According to LAK with a full core hole on r2SCAN geometries, an O atom (of a hydroxyl; neighbours In at 2.13 Å (which has 5 O), Zn at 2.25 Å (4 O), In at 2.28 Å (6 O); H at 1.018 Å; 1.02 Å from the defect) at interstitial H (charge +1; as a hydroxyl; nearest metals In at 2.5 Å, In at 2.6 Å, Zn at 2.7 Å, In at 2.8 Å and Zn at 2.9 Å) in a-In-Zn-O (cation ratio In:Zn = 2:1) (broadened by 1 eV, energy scale aligned to the experimental peak of ZnO) (remark: such values missed their lab check; a learned potential made the glass) has an O K-edge absorption onset at a cross section of 0.25 Mb of 532.87 eV, an intensity-weighted mean energy of the O K-edge absorption (528–548 eV) of 539.43 eV, a location of the 1st of 2 maxima in the O K-edge absorption cross-section of 534.8 eV and an E_peak (O K-edge XAS, 2nd of 2 peaks) of 539.7 eV. At the r2SCAN with a full core hole level, the mean spectrum of 8 random O atoms in a-Ga-Zn-O (cation ratio Ga:Zn = 1:5) (pristine, quenched model 5, 1 eV broadening, energies calibrated against the measured ZnO peak) (remark: such values missed their lab check; a learned potential made the glass) shows an O K-edge absorption onset at a cross section of 0.25 Mb of 532.28 eV, an intensity-weighted mean energy of the O K-edge absorption (528–548 eV) of 538.65 eV, a location of the 1st of 2 maxima in the O K-edge absorption cross-section of 535.3 eV and an E_peak (O K-edge XAS, 2nd of 2 peaks) of 537.5 eV. At the r2SCAN with half a core hole level, an O atom (neighbours Ga at 1.82 Å (which has 4 O), Zn at 1.93 Å (4 O), In at 2.04 Å (5 O)) in amorphous indium gallium zinc oxide with an atomic ratio of In:Ga:Zn = 1:1:2 (pristine, quenched model 5, 1 eV broadening, energies calibrated against the measured ZnO peak) (remark: such values missed their lab check; a learned potential made the glass) shows an O K-edge absorption onset at a cross section of 0.25 Mb of 531.92 eV, an intensity-weighted mean energy of the O K-edge absorption (528–548 eV) of 539.16 eV, a location of the 1st of 3 maxima in the O K-edge absorption cross-section of 535.0 eV, an E_peak (O K-edge XAS, 2nd of 3 peaks) of 537.0 eV and a photon energy at the 3rd of 3 O K-edge absorption maxima of 541.0 eV. At the r2SCAN with a full core hole level, an O atom (neighbours In at 2.08 Å (which has 6 O), In at 2.22 Å (6 O), Zn at 2.25 Å (5 O), In at 2.27 Å (6 O)) in amorphous In-Zn oxide (In:Zn = 5:1) (defect-free, quenched sample 2, 1 eV broadening, energy scale calibrated to ZnO's measured peak) (remark: such values missed their lab check; a learned potential made the glass) shows an O K-edge absorption onset at a cross section of 0.25 Mb of 531.08 eV, an intensity-weighted mean energy of the O K-edge absorption (528–548 eV) of 538.30 eV, a location of the 1st of 5 maxima in the O K-edge absorption cross-section of 532.9 eV, an E_peak (O K-edge XAS, 2nd of 5 peaks) of 535.7 eV, a photon energy at the 3rd of 5 O K-edge absorption maxima of 537.9 eV and a location of the 4th of 5 maxima in the O K-edge absorption cross-section of 540.5 eV. At the r2SCAN with half a core hole level, an O atom (neighbours Zn at 1.96 Å (which has 4 O), Zn at 2.01 Å (4 O), In at 2.12 Å (5 O), Zn at 2.28 Å (4 O)) in a-In-Zn-O (cation ratio In:Zn = 1:2) (pristine, quenched model 6, 1 eV broadening, energies calibrated against the measured ZnO peak) (remark: such values missed their lab check; a learned potential made the glass) shows an O K-edge absorption onset at a cross section of 0.25 Mb of 531.76 eV, an intensity-weighted mean energy of the O K-edge absorption (528–548 eV) of 538.31 eV and an energy of the sole O K-edge XANES peak of 536.7 eV. At the LAK with a full core hole on r2SCAN geometries level, an O atom (neighbours Ga at 1.88 Å (which has 4 O), Zn at 2.00 Å (4 O), Zn at 2.06 Å (4 O), In at 2.37 Å (7 O)) in amorphous indium gallium zinc oxide with an atomic ratio of In:Ga:Zn = 1:2:1 (pristine, quenched model 5, 1 eV broadening, energies calibrated against the measured ZnO peak) (remark: such values missed their lab check; a learned potential made the glass) shows an O K-edge absorption onset at a cross section of 0.25 Mb of 532.26 eV, an intensity-weighted mean energy of the O K-edge absorption (528–548 eV) of 538.31 eV, a location of the 1st of 3 maxima in the O K-edge absorption cross-section of 534.5 eV, an E_peak (O K-edge XAS, 2nd of 3 peaks) of 537.6 eV and a photon energy at the 3rd of 3 O K-edge absorption maxima of 544.2 eV. At the LAK with a full core hole on r2SCAN geometries level, an O atom (neighbours Ga at 1.80 Å (which has 4 O), Ga at 1.83 Å (5 O), Zn at 2.07 Å (4 O)) in a-Ga-Zn-O (cation ratio Ga:Zn = 5:1) (pristine, quenched model 4, 1 eV broadening, energies calibrated against the measured ZnO peak) (remark: such values missed their lab check; a learned potential made the glass) shows an O K-edge absorption onset at a cross section of 0.25 Mb of 532.42 eV, an intensity-weighted mean energy of the O K-edge absorption (528–548 eV) of 538.88 eV, a location of the 1st of 3 maxima in the O K-edge absorption cross-section of 534.2 eV, an E_peak (O K-edge XAS, 2nd of 3 peaks) of 539.0 eV and a photon energy at the 3rd of 3 O K-edge absorption maxima of 546.8 eV. At the r2SCAN with half a core hole level, the mean spectrum of 64 random O atoms in a-In-Ga-O (cation ratio In:Ga = 2:1) (pristine, broadened by 1 eV, energies aligned to the experimental peak of ZnO) (remark: such values missed their lab check; a learned potential made the glass) shows an O K-edge absorption onset at a cross section of 0.25 Mb of 531.72 eV, an intensity-weighted mean energy of the O K-edge absorption (528–548 eV) of 538.65 eV, a location of the 1st of 2 maxima in the O K-edge absorption cross-section of 533.8 eV and an E_peak (O K-edge XAS, 2nd of 2 peaks) of 538.5 eV.